Within HISS, a V_S–H pair near the amorphous HfO2/1L MoS2 heterointerface (within 1L MoS2, 1.5 Å away from interface no. 1) (remark: one site in one model; shallow levels aren't counted; the passivant doesn't stay bonded at the defect; its depth differs with its charge; a broken-symmetry spin state) is found to have a stable charge state with the Fermi level at the VBM of monolayer MoS2 of 1 e and a net charge of the most stable defect state when the Fermi level is aligned with the CBM of the MoS2 monolayer of 0.00 e.